{"formula": "beryllium telluride(21-30) surface", "sg": "P6₃mc", "xc": "r2SCAN+rVV10", "surface energy [J/m²]": 0.60}